At the r²SCAN+U+rVV10 level, monoclinic MnIn₂I₄ (P2₁/m, #11) shows a mean atoms-in-molecules (AIM) charge on Mn of 1.14 e, a mean atoms-in-molecules (AIM) charge on In of 0.67 e and a mean atoms-in-molecules (AIM) charge on I of -0.62 e.
At the r2SCAN level, TiNb2Ir3 (Cmmm) shows a mean atoms-in-molecules (AIM) charge on Ti of 1.52 e, a mean atoms-in-molecules (AIM) charge on Nb of 1.26 e and a mean atoms-in-molecules (AIM) charge on Ir of -1.35 e.